Simulation summary

transition-state theory on HSE06-D3(BJ)//r2SCAN+rVV10 gives the reaction triazole → C2H2N3* + H* (by N-H scission, opening one of the surface's Si-O bonds; triazole = 1,2,4-triazole) on methylated amorphous SiO2 (a model of SiOCH), with 2.8 Si-CH3 and 1.4 OH per nm² (1.45 nm² cell, gas at 10 Pa) (remark: r2SCAN+rVV10 missed its lab check on sticking probabilities; one patch of a glass that a learned potential made; the product can fall back, so it assumes a further step that takes 1 s; the slab may have a lower form; with estimated vibrations) a log10 of the net rate per site in s⁻¹ at 150 °C, ignoring competing reactions of -19.8, a log10 of the net rate per site in s⁻¹ at 250 °C, ignoring competing reactions of -18.8, a log10 of the net rate per site in s⁻¹ at 350 °C, ignoring competing reactions of -18.0 and a log10 of the net rate per site in s⁻¹ at 450 °C, ignoring competing reactions of -17.5.
transition-state theory on r2SCAN+rVV10 gives the reaction [C5H7O2]* + Ru(tmm)(CO)3 → [C5H7O2]Ru(tmm)(CO)2* + CO (Ru(tmm)(CO)3 = tricarbonyl(trimethylenemethane)ruthenium) at a full inhibitor layer of acetylacetone (enol) (bound by Hacac + OH* → C5H7O2* + H2O; 3.0 per nm²) on hydroxylated m-ZrO$_2$(-111) with 4.5 × 10¹⁴ bridging OH/cm² (at a gas pressure of 10 Pa, in a 1.33 nm² simulation cell) (remark: not checked against measurements; from a constrained structure, not a true saddle; the final products' energy is unknown; with estimated vibrations) a log10 of the net rate per site in s⁻¹ at 150 °C, ignoring competing reactions of -55.1, a log10 of the net rate per site in s⁻¹ at 250 °C, ignoring competing reactions of -44.6 and a log10 of the net rate per site in s⁻¹ at 350 °C, ignoring competing reactions of -37.5.
transition-state theory on optB88-vdW//r2SCAN+rVV10 predicts that the reaction HfCp(NMe2)3 → C11H22HfN3* + H* (by C-H scission; HfCp(NMe2)3 = (cyclopentadienyl)tris(dimethylamido)hafnium) at a full inhibitor layer of iodoethane (bound by EtI → C2H4* + I* + ½ H2; 2.5 per nm²) on clean (0001) surface of ruthenium (at a gas pressure of 10 Pa, in a 1.57 nm² simulation cell) (remark: not checked against measurements; a product has no bond to the surface, and might desorb; an unconfirmed saddle; assumes that the H is carried off; with estimated vibrations) has a log10 of the net rate per site in s⁻¹ at 150 °C, ignoring competing reactions of -3.6, a log10 of the net rate per site in s⁻¹ at 250 °C, ignoring competing reactions of -4.2 and a log10 of the net rate per site in s⁻¹ at 350 °C, ignoring competing reactions of -4.7.
transition-state theory on r2SCAN+rVV10 gives the reaction O-H* + TiCl4 → O-TiCl3* + HCl at a full inhibitor layer of aniline (bound by aniline + OH* → C6H6N* + H2O; 2.7 per nm²) on amorphous TiO2 with 4.1 OH per nm² (1.46 nm² cell, gas at 10 Pa) (remark: not checked against measurements; one patch of a glass that a learned potential made; with estimated vibrations) a log10 of the net rate per site in s⁻¹ at 150 °C, ignoring competing reactions of 1.7, a log10 of the net rate per site in s⁻¹ at 250 °C, ignoring competing reactions of 3.9 and a log10 of the net rate per site in s⁻¹ at 350 °C, ignoring competing reactions of 4.2.
transition-state theory on r2SCAN+rVV10 predicts that the reaction Mo(MeCp)(CO)2(NO) → C8H6MoNO3* + H* (by C-H scission; Mo(MeCp)(CO)2(NO) = dicarbonyl(methylcyclopentadienyl)(nitrosyl)molybdenum) on clean (0001) surface of cobalt (at a gas pressure of 10 Pa, in a 0.84 nm² simulation cell) (remark: this method missed its lab check on sticking probabilities; assumes that the H is carried off; other bonds change too; with estimated vibrations) has a log10 of the net rate per site in s⁻¹ at 150 °C, ignoring competing reactions of -1.9, a log10 of the net rate per site in s⁻¹ at 250 °C, ignoring competing reactions of 1.0, a log10 of the net rate per site in s⁻¹ at 350 °C, ignoring competing reactions of 2.9 and a log10 of the net rate per site in s⁻¹ at 450 °C, ignoring competing reactions of 3.9.
transition-state theory on optB88-vdW//r2SCAN+rVV10 gives the reaction [C4H10N]H* + Ru(EtCp)2 → [C4H10N]Ru(EtCp)* + EtCpH (Ru(EtCp)2 = bis(ethylcyclopentadienyl)ruthenium) at a full inhibitor layer of butylamine (bound by BuNH2 → C4H11N*; 1.7 per nm²), less one molecule per cell, on amorphous Si$_3$N$_4$ with 4.3 NH$_2$ and 4.3 NH per 100 Å² of surface (at a gas pressure of 10 Pa, in a 1.16 nm² simulation cell) (remark: not checked against measurements; from a constrained structure, not a true saddle; its edge-sharing tetrahedra may be unusually reactive; one patch of a glass that a learned potential made; the final products' energy is unknown; the slab has a lower form; with estimated vibrations) a log10 of the net rate per site in s⁻¹ at 150 °C, ignoring competing reactions of -43.8, a log10 of the net rate per site in s⁻¹ at 250 °C, ignoring competing reactions of -35.3 and a log10 of the net rate per site in s⁻¹ at 350 °C, ignoring competing reactions of -29.9.
transition-state theory on rev-vdW-DF2//r2SCAN+rVV10 predicts that the reaction aniline → NHPh* + H* (by N-H scission, opening one of the surface's Si-Si bonds) on (2×1)-reconstructed Si(100) with each dimer capped by one OH and one H (OH groups all on the same side of the row) (at a gas pressure of 10 Pa, in a 1.18 nm² simulation cell) (remark: this method missed its lab check on sticking probabilities; the product can fall back, so it assumes a further step that takes 1 s; the saddle covers only part of the step) has a log10 of the net rate per site in s⁻¹ at 150 °C, ignoring competing reactions of -7.6, a log10 of the net rate per site in s⁻¹ at 250 °C, ignoring competing reactions of -6.8, a log10 of the net rate per site in s⁻¹ at 350 °C, ignoring competing reactions of -7.7 and a log10 of the net rate per site in s⁻¹ at 450 °C, ignoring competing reactions of -8.5.
transition-state theory on rev-vdW-DF2//r2SCAN+rVV10 gives the reaction RuCpEt(CO)2 → Ru(C5H5)(CO)2* + Et* (RuCpEt(CO)2 = dicarbonyl(cyclopentadienyl)(ethyl)ruthenium) on clean (110) surface of molybdenum (at a gas pressure of 10 Pa, in a 1.12 nm² simulation cell) (remark: this method missed its lab check on sticking probabilities; with estimated vibrations) a log10 of the net rate per site in s⁻¹ at 150 °C, ignoring competing reactions of 4.2, a log10 of the net rate per site in s⁻¹ at 250 °C, ignoring competing reactions of 4.2, a log10 of the net rate per site in s⁻¹ at 350 °C, ignoring competing reactions of 4.1 and a log10 of the net rate per site in s⁻¹ at 450 °C, ignoring competing reactions of 4.1.
transition-state theory on optB88-vdW//r2SCAN+rVV10 predicts that the reaction O-H* + Ru(EtCp)2 → O-Ru(EtCp)* + EtCpH (Ru(EtCp)2 = bis(ethylcyclopentadienyl)ruthenium) on native copper oxide modeled as Cu$_2$O(100) with 5.6 bridging OH nm⁻² (at a gas pressure of 10 Pa, in a 1.43 nm² simulation cell) (remark: r2SCAN+rVV10 missed its lab check on sticking probabilities; with estimated vibrations) has a log10 of the net rate per site in s⁻¹ at 150 °C, ignoring competing reactions of -13.8, a log10 of the net rate per site in s⁻¹ at 250 °C, ignoring competing reactions of -10.9, a log10 of the net rate per site in s⁻¹ at 350 °C, ignoring competing reactions of -9.0 and a log10 of the net rate per site in s⁻¹ at 450 °C, ignoring competing reactions of -7.6.
transition-state theory on HSE06-D3(BJ)//r2SCAN+rVV10 gives the reaction [C4H9N]H* + Hf(NMe2)4 → [C4H9N]Hf(NMe2)3* + HNMe2 (Hf(NMe2)4 = tetrakis(dimethylamido)hafnium) at a full inhibitor layer of butylamine (bound by BuNH2 + OH* → C4H10N* + H2O; 4.2 per nm²) on OH-terminated amorphous HfO$_2$ (6.7 OH nm⁻²) (at a gas pressure of 10 Pa, in a 1.19 nm² simulation cell) (remark: not checked against measurements; one patch of a glass that a learned potential made; with estimated vibrations) a log10 of the net rate per site in s⁻¹ at 150 °C, ignoring competing reactions of -30.8, a log10 of the net rate per site in s⁻¹ at 250 °C, ignoring competing reactions of -26.4 and a log10 of the net rate per site in s⁻¹ at 350 °C, ignoring competing reactions of -23.4.
transition-state theory on r2SCAN+rVV10 gives the reaction Hf(NMe2)4 → Hf(NMe2)3* + NMe2* (Hf(NMe2)4 = tetrakis(dimethylamido)hafnium) at a full inhibitor layer of butyl(dimethylamino)dimethylsilane (bound by SiMe2(nBu)(NMe2) → SiC8H20N* + ½ H2; 2.0 per nm²) on clean (110) surface of tungsten (at a gas pressure of 10 Pa, in a 1.48 nm² simulation cell) (remark: not checked against measurements; a product has no bond to the surface, and might desorb; the product can fall back, so it assumes a further step that takes 1 s; with estimated vibrations) a log10 of the net rate per site in s⁻¹ at 150 °C, ignoring competing reactions of -27.4, a log10 of the net rate per site in s⁻¹ at 250 °C, ignoring competing reactions of -25.9 and a log10 of the net rate per site in s⁻¹ at 350 °C, ignoring competing reactions of -24.9.
transition-state theory on r2SCAN+rVV10 predicts that the reaction HBpin → B(pin)* + H* (HBpin = pinacolborane) on OH-terminated amorphous Al$_2$O$_3$ (7.2 OH nm⁻²) (at a gas pressure of 10 Pa, in a 1.11 nm² simulation cell) (remark: this method missed its lab check on sticking probabilities; includes a surface proton's move; one patch of a glass that a learned potential made; the product can fall back, so it assumes a further step that takes 1 s; the product is barely a minimum; the slab has a lower form; with estimated vibrations) has a log10 of the net rate per site in s⁻¹ at 150 °C, ignoring competing reactions of -10.0, a log10 of the net rate per site in s⁻¹ at 250 °C, ignoring competing reactions of -10.4, a log10 of the net rate per site in s⁻¹ at 350 °C, ignoring competing reactions of -11.1 and a log10 of the net rate per site in s⁻¹ at 450 °C, ignoring competing reactions of -11.6.